* Hg5Te4Se [R3m], (10-11) surface, ending in Hg over Se and, on the other side, ending in Te over Hg, Te, Hg, Te, Hg and Te: r²SCAN+rVV10 mean surface energy 0.32 J/m², mean tensile surface stress averaged over directions 0.2 N/m
* ScAl3C3 [No. 194], V_Sc, in the growth that favours it most: r²SCAN with HSE06 band edges formation energy with Fermi level in mid gap 2.94 eV